hydroxylated α-quartz SiO2(0001) (9.7 geminal silanols/nm²), ordered monolayer of the silanetriol C4H12O3Si (O-H* + R-Si(OH)3 → O-Si(OH)2R* + H2O, R = butyl), areal density 3.25 nm⁻², 2-molecule supercell / rev-vdW-DF2 (remark: the silanes aren't cross-linked; includes a rearrangement of the surface) / n(gauche) for the tail bonds: 0 per cell / mean number of surface anchoring bonds: 1 per molecule / average distance from the adsorbate's Si to the surface O atoms it is bonded to: 1.67 Å
bare m-HfO2(001) surface, ordered monolayer of the phosphonic acid C12H27O3P (R-PO(OH)2 → RPO3H* + H*, R = dodecyl, H* on a surface anion), areal density 3.79 nm⁻², 1-molecule supercell / rev-vdW-DF2 (remark: includes a rearrangement of the surface) / n(gauche) for the tail bonds: 0 per cell / mean number of surface anchoring bonds: 3 per molecule / average distance from the adsorbate's O to the surface Hf atoms it is bonded to: 2.29 Å